orthorhombic LaNi₄Al (100) surface (space group Cmmm), spin-paired calculation | DFT (r2SCAN) | vacuum work function 3.51 eV
TlCl3 (space group Cmcm) | r2SCAN+rVV10 | ΔH_f -0.86 eV/atom; vs measured: TlCl3 (monoclinic, C2/m): formation enthalpy = -315.1 kJ/mol (298 K)
RbAu(IO3)4 (space group C2) | DFT (r2SCAN) | net spin moment 0.00 μB/atom
cubic CaMg (space group Pm3̄m) | DFT (r2SCAN) | atomic volume 31.3 Å3/atom